r²SCAN gives the (001) CeRuSn surface in C2/m, monoclinic (4.8 Å thick film) a surface energy of 1.2 J/m².
r²SCAN predicts that Rb6Zn3PTe5 in P1 (middle pair) has a net spin moment of the cell of 2 μB, a largest spin moment on one atom of 0.455 μB and an interaction energy of the pair (negative for attraction) of -0.013 eV.
HSE predicts that the neutral Ga self-interstitial (Gaᵢ) in InGa₂As₃ in P4̄m2, tetragonal (24-atom supercell, elemental reference states) (remark: doubtful: it includes the strain energy of another functional's geometry) has a defect formation energy of 3.0 eV.
r²SCAN+rVV10 gives a neutral O vacancy (site 3 of 7) in Al2GeSiO7 in Cc (44-atom cell, from the pure elements) a defect formation energy of 6.8 eV.
DFT-LDA gives the (112̄0) KGdS₂ surface in R3̄m, rhombohedral (8.1 Å thick film) (remark: doubtful: it includes the strain energy of another functional's geometry) a surface energy of 0.8 J/m².
GGA-PBEsol predicts that the (110) Ru₃RhAl₄ surface in P4/mmm, tetragonal (6.3 Å thick film) has a calculated band gap of 0.0 eV.
r²SCAN+D3(BJ)-ATM gives a neutral Ti interstitial in Ba2ZrTiO6 in Fm-3m (30-atom cell) (remark: doubtful: the moment doesn't fit the electron count, so bands are partly filled on this k-mesh) a net spin moment of the cell of 1.592 μB and a largest spin moment on one atom of 0.403 μB.
r²SCAN gives Zn on the Si site (Zn_Si) in Heusler-type Mn₃Si (1-in-8 replacement) (remark: doubtful: the cells may be in different spin or electronic states, so their differences needn't come from the stated change) a lattice constant a of 5.679 Å, a mean distance from the doped site to its 8 nearest neighbours of 2.513 Å and a change in volume per atom of 5.988 %.
HSE12s predicts that a neutral H interstitial in Co3PdN in Pm-3m (35-atom cell) (remark: doubtful: the cells may be in different spin or electronic states, so their differences needn't come from the stated change) has a net spin moment of the cell of 44.11 μB and a largest spin moment on one atom of 2.270 μB.
GGA-PBEsol predicts that the (11-20) surface of Ba2AuN in R3m (7.9 Å film) has an ionization potential of 2.6 eV.
r²SCAN+D3(BJ) predicts that ordered Al₂Se₁.₅S₁.₅ in Cm, monoclinic has a density of 3.462 g/cm³, a mean distance to the nearest neighbour of 2.320 Å, a lattice constant a of 19.15 Å, a lattice constant b of 3.680 Å, a lattice constant c of 6.004 Å and a β of the conventional cell of 91.25 °.
PET-OMat-S (machine-learned potential) predicts that a neutral Ti vacancy in TiAl5 in Cmmm (36-atom cell, Al-rich) has a defect formation energy of 0.2 eV.